DFT results

| crystal | symmetry | case | functional | calculated widest gap near the Fermi level [eV] | calculated gap between filled and empty levels [eV] |
|---|---|---|---|---|---|
| RbSbS2 | P-1 | P substituting for S (site 3 of 4), 1 in 16 | DFT (PBEsol) | 1.247 | 0.318 |